According to HSE06 on r2SCAN+rVV10 geometries, Al,Ta-codoped polar orthorhombic Hf$_{0.5}$Zr$_{0.5}$O$_2$ (Pca2₁) with 3.12% Al and 3.12% Ta on the cation sites (0 GPa, one Hf$_{15}$Zr$_{15}$AlTaO$_{64}$ quasirandom supercell, lowest of the unconstrained ferroelectric switching paths found, 32 formula units) (remark: not checked against measurements) has a switching barrier of 38.6 meV per formula unit. At the LDA level, Pca2₁ ZrO$_2$ with 3.12% Sr on cation sites, compensated by vacancies on 1.56% of O sites ((001) film, biaxial strain ε = +1%, one Zr$_{31}$SrO$_{63}$ quasirandom cell, lowest-lying unconstrained +P to −P path found, 32 f.u.) (remark: not checked against measurements) shows a switching barrier of 34.6 meV per formula unit.